gas-phase dissociation 2-C4F8⁻ → CF3CFCF⁻ + CF3, parent molecule: (E)-octafluoro-2-butene by ωB97M-V//ωB97X-D3(BJ) (remark: not checked against measurements; the ion is twisted about the double bond) => ΔE of dissociation at 0 K 2.52 eV
OH-terminated amorphous SiO₂ (4.1 OH nm⁻²), reaction C6H15OSi* + H* → C6H16OSi at a full inhibitor layer of butyl(dimethylamino)dimethylsilane (bound by SiMe2(nBu)(NMe2) + H* → SiC6H15* + C2H7N; 2.1 per nm²), 1.45 nm² cell by transition-state theory on HSE06-D3(BJ)//r2SCAN+rVV10 (remark: r2SCAN+rVV10 missed its lab check on layers' densities and losses; one patch of a glass that a learned potential made; the slab has a lower form; with estimated vibrations) => E_a for desorption of the gaseous product (Arrhenius, 250 °C) 0.94 eV, 250 °C desorption rate constant of the gaseous product, as log10(k/s⁻¹) 8.9
gaseous GaMe2(NMe3)⁻, anion of: dimethyl(trimethylamine)gallium by ωB97M-V//ωB97X-D3(BJ) => ground-state multiplicity 1
gas-phase reaction Ta(NEt)I3 → Ta(NEt)I2 + I by ωB97M-V//PBE0-D3(BJ) => bond dissociation enthalpy at 298 K 313.0 kJ mol⁻¹, G(products) − G(reactants) at 298 K and 1 bar 267 kJ mol⁻¹, G(products) − G(reactants) at 500 K and 1 bar 234 kJ mol⁻¹, G(products) − G(reactants) at 700 K and 1 bar 201 kJ mol⁻¹
gas-phase dissociative electron attachment e⁻ + RuMeCl3 → RuMeCl2⁻ + Cl by r2SCAN-D4//ωB97X-D3(BJ) (remark: not checked against measurements; a ground state's spin is unsure) => 0 K thermochemical threshold energy 0.45 eV
RhH(PF3) adsorbed on Al/Rh-terminated RhAl(110) by optB88-vdW//rev-vdW-DF2 (remark: the same calculation in rev-vdW-DF2 missed its lab check) => reaction energy to form it from solid rhodium and gaseous HF, PH₃ and H₂ -3.08 eV
bare (101̄0) surface of GaN, etch step (*N)2(*NH)GaCl → the surface without it + GaCl(g) (GaCl leaving; once the site has reacted with 1 HCl), 0.99 nm² cell by r2SCAN+rVV10 => outward surface dipole change per cell from before to after the step, with any gas-phase product removed 0.45 e Å
monoclinic (P21/c) ZrO₂ where Y occupies 6.25% of the cation sites and F occupies 3.12% of the anion sites, stress-free, one quasi-random Zr30Y2O62F2 cell by DFT-PBEsol (remark: not checked against measurements) => calculated bandgap energy (counting any defect levels) 3.69 eV
nickel disilicide (NiSi₂), (335) face, fluorite structure, unreconstructed, terrace ending in a whole Si-Ni-Si layer, vicinal to (111), third lowest-energy edge termination in PBEsol at midway chemical potentials, whose least coordinated atom is Ni with 4 neighbours, with 1 fewer Si atom per period than the crystal and its terraces would have by DFT-PBEsol (remark: not checked against measurements) => surface energy σ (chemical potentials midway between the pure elements' limits) 1.54 J/m2
nickel interstitial in methylated silica glass (SiCOH) with two methyls per three silicon atoms, charge 0, mean over cells by DFT (r2SCAN) (remark: the glass is a bond-switching model; a saddle is unconfirmed) => atoms-in-molecules charge of Ni at the migration TS 0.18 e, total spin magnetic moment at the top of the migration barrier 0 Bohr magnetons, shortest interatomic distance to Ni at the migration transition state 1.65 Å, strain energy of the amorphous host at the migration saddle point 0.81 eV
wurtzite aluminum nitride (P6₃mc), Al vacancy next to a B-on-Al substitution (V_Al–B_Al), charge -2, spin 1/2, about C1 symmetry, nucleus: N with 1 B at 1.59 Å and 2 Al at 1.94 to 1.95 Å, with the most spin by DD-PBE0 on HSE06 geometries => a_iso(¹⁴N) 30.6 MHz, ¹⁴N dipolar HFCC A_dip (A∥ = A_iso + 2A_dip) 38.6 MHz, C_Q(¹⁴N) 4.64 MHz, local spin population from Voronoi analysis 0.826 electrons
rearranged OH-terminated amorphous InGaZnO₄ after adsorption of 6.9 HCl/nm², 1.16 nm² cell by rev-vdW-DF2//r2SCAN+rVV10 (remark: a rebuilt layer, which a real surface needn't reach; one patch of a glass that a learned potential made) => shift of the vacuum level from the unmodified surface, relative to the potential deep in the slab 1.90 eV
pair of neutral Ge and Pd atoms in vacuum, lowest electronic state found, classical scattering by the repulsive part of the potential, by centre-of-mass energy by scalar-relativistic PBE0 (remark: not checked against measurements) => transport cross-section σ_tr at E = 100 eV 4.35 Å², transport cross-section σ_tr at E = 300 eV 2.83 Å², transport cross-section σ_tr at E = 1000 eV 1.53 Å², transport cross-section σ_tr at E = 3000 eV 0.818 Å²
o-hafnium dioxide (Pca2₁), Ti-on-Hf substitution (Ti_Hf), net spin 1 μB at charge -1 and 2 μB at charge -2 by HISS => ΔQ in the one-dimensional configuration coordinate diagram (-1/-2) 1.48 amu^½ Å, largest atomic displacement between the -1 and -2 charge states 0.12 Å
amorphous phase of In-Ga-Zn-O with 5:1:6 cation stoichiometry, Zn atom (bonded to 4 O; 3.18 Å from the defect) at an O vacancy holding two H (charge +2; as one H on metal and a hydroxyl; the missing O was bonded to 3 In; nearest metals In at 2.0 Å, In at 2.3 Å, In at 2.6 Å, In at 2.9 Å and In at 3.3 Å) by DFT (r2SCAN) (remark: not checked against measurements; a learned potential made the glass; without the cell's charged background, about 0.2 eV higher per unit of positive charge; with the core hole its sign may differ) => initial-state Zn 1s core-level shift (CLS) from the mean Zn binding energy in the defect-free film -0.50 eV, Zn 1s BE shift (initial state only, same atom, defective minus pristine) 0.04 eV
a regular Zn-O bond near the interface of amorphous Al2O3 on amorphous InGaZn4O7, 0.1 Å into the amorphous InGaZn4O7 from interface 2, total charge 0, reaction: Zn-O + H2O → Zn-OH + H-O by HSE06 + transition-state theory with a kT/h prefactor (remark: one path at one site in one model; the bonds that change differ from those named; an end point may not be fully relaxed; more than one step, with one saddle converged; not checked against measurements) => log10(k_f/s⁻¹) with zero-point energy correction at 125 °C -1.3, log10(k_f/s⁻¹) with zero-point energy correction at 400 °C 4.7
transition state of the gas-phase reaction C6H5NH2 + Si(OH)3(Si(OH)3) → SiH(OH)3 + Si(OH)3(NHC6H5), singlet path; second reactant: a molecular model of an oxygen vacancy, which is an Si-Si bond; surface modeled: silica by ωB97X-D3(BJ) => magnitude of ν_imag 171 cm⁻¹, Hirshfeld charge of the first reactant fragment 0.37 e
monoclinic zirconium oxide, Re-on-Zr substitution (Re_Zr), in its lowest form at each charge by DD-r2SCAN (remark: not checked against measurements) => Ω_rel at q = 0 -0.2 Å^3
amorphous phase of In-Ga-Zn-O with 10:1:1 cation stoichiometry, In atom (bonded to 6 O; 3.67 Å from the defect) at interstitial H (charge -1; as H on metal; nearest metals In at 1.8 Å, In at 2.1 Å, In at 2.8 Å, In at 2.8 Å and In at 2.8 Å) by DFT (r2SCAN) (remark: not checked against measurements; a learned potential made the glass; usually not the lowest form at this charge; without the cell's charged background, about 0.2 eV higher per unit of positive charge; with the core hole its sign may differ) => initial-state In 1s core-level shift (CLS) from the mean In binding energy in the defect-free film -0.36 eV, In 1s BE shift (initial state only, same atom, defective minus pristine) -0.01 eV
CH4 adsorbed on Rh(111) precovered with 4.0 CHC per nm², 1.01 nm² cell by r2SCAN+rVV10//rev-vdW-DF2 (remark: the same calculation in rev-vdW-DF2 missed its lab check on clean surfaces; the surface itself rearranges; the slab's lower magnetic state isn't used) => adsorbate binding energy (negative = attractive) -0.27 eV, ΔE_ads relative to the clean surface (positive = weaker adsorption) -0.06 eV
dissociative electron attachment to gas-phase TiCl(OH)₂ yielding Cl⁻ and Ti(OH)₂ by r2SCAN-D4//ωB97X-D3(BJ) (remark: not checked against measurements) => 0 K thermochemical threshold energy 1.40 eV
the gas-phase oxidative addition Ru(CH2CHCHCH2)(CO)2 + SiH2Cl2 → RuH(CH2CHCHCH2)(SiHCl2)(CO)2 by ωB97X-D3(BJ) (remark: a species has a lower, rearranged form; the path may end in a higher isomer of the product) => change in entropy from reactants to products at 298 K and 1 bar -186.1 J/(mol K), ΔZPVE from reactants to products 5.7 kJ mol⁻¹
amorphous GaZnO_x (Ga/Zn = 1/1), O atom (bonded to 1 Ga and 2 Zn; 3.03 Å from the defect) at an O vacancy (charge +2; the missing O was bonded to 2 Ga and 2 Zn; nearest metals Ga at 2.5 Å, Zn at 2.6 Å, Zn at 3.0 Å, Ga at 3.1 Å and Zn at 3.1 Å) by DFT (r2SCAN) (remark: not checked against measurements; a learned potential made the glass; without the cell's charged background, about 0.2 eV higher per unit of positive charge; with the core hole its sign may differ) => initial-state O 1s core-level shift (CLS) from the mean O binding energy in the defect-free film 0.35 eV, O 1s BE shift (initial state only, same atom, defective minus pristine) 0.57 eV
the Rh vacancy on Si-terminated B20 RhSi(110), ideal cut, lowest-energy termination by RPBE + transition-state theory with r2SCAN vibrations (remark: the same calculation in r2SCAN missed its lab check on pure metals' adatoms; a lower path may exist) => log10 of the surface-defect hopping diffusivity in cm²/s at 300 °C, transverse to [001] -17.4, log10 [δ_sD_s (cm³/s)] across [001], 100 °C, stoichiometric compound -43.4, log10 [δ_sD_s (cm³/s)] across [001], 300 °C, stoichiometric compound -31.1, log10 [δ_sD_s (cm³/s)] across [001], 400 °C, stoichiometric compound -27.7